r²SCAN gives Dy15O25Tl (space group P1) a depth of the hole polaron level of 2.71 eV and an energy gain upon hole self-trapping of 1.18 eV.
r²SCAN predicts that Al3B8Ga3O24Y2 (space group P1) has a depth of the hole polaron level of 2.38 eV and an energy gain upon hole self-trapping of 0.96 eV.
r2SCAN+rVV10 gives O9Te4 (space group R-3) a depth of the hole polaron level of 1.12 eV and an energy gain upon hole self-trapping of 0.37 eV.
r²SCAN predicts that CaCu2O2 (space group I41/amd) has a depth of the hole polaron level of 0.52 eV and an energy gain upon hole self-trapping of 0.05 eV.
r2SCAN+rVV10 gives K2SbAsF10 (space group P-1) a depth of the hole polaron level of 3.26 eV and an energy gain upon hole self-trapping of 1.50 eV.
r²SCAN gives NbO4Sn (space group Cm) a depth of the hole polaron level of 1.53 eV and an energy gain upon hole self-trapping of 0.74 eV.
r²SCAN gives Ge3SiO8 (space group P-421m) a depth of the hole polaron level of 0.66 eV and an energy gain upon hole self-trapping of 0.09 eV.
r²SCAN predicts that AgB3O5 (space group P21212) has a depth of the hole polaron level of 2.14 eV and an energy gain upon hole self-trapping of 0.86 eV.